Computed values

[HSE06 hybrid DFT] SrCaAg3In (space group Cm, no. 8): density of states within about 0.4 eV of the Fermi level = 0.438 states/eV per atom, energy of mixing from Sr2Ag3In and Ca2Ag3In in the Cm structure = 4.075 meV/atom
[HSEsol+SOC] Zn2InHgAl2 (space group P4mm, no. 99) (remark: doubtful): density of states within about 0.4 eV of the Fermi level = 0.281 states/eV per atom
[DFT-LDA] Hf2Ti3NbN6 (space group P-6m2, no. 187): density of states within about 0.4 eV of the Fermi level = 0.345 states/eV per atom
[HSE06 hybrid DFT] HfZrTiMnAl3 (space group P3m1, no. 156) (remark: doubtful): density of states within about 0.4 eV of the Fermi level = 0.335 states/eV per atom, spin polarisation near the Fermi level = 35.02 %, largest spin moment on one atom = 3.879 μB
[rev-vdW-DF2] Ba2CuPdSn6 (space group Amm2): density of states within about 0.4 eV of the Fermi level = 0.362 states/eV per atom, energy of mixing from BaPdSn3 and BaCuSn3 in the I4mm structure = -2.127 meV/atom
[PBEsol+D3(BJ)] Ga2AlNAs2 (space group Cm, no. 8): density of states within about 0.4 eV of the Fermi level = 0.043 states/eV per atom
[WC] RuPdAl2 (space group P4/mmm, no. 123): density of states within about 0.4 eV of the Fermi level = 0.266 states/eV per atom
[DFT (PBEsol)] Cu3Au-type Ni3In: density of states within about 0.4 eV of the Fermi level = 1.138 states/eV per atom, spin polarisation near the Fermi level = -27.83 %, largest spin moment on one atom = 0.246 μB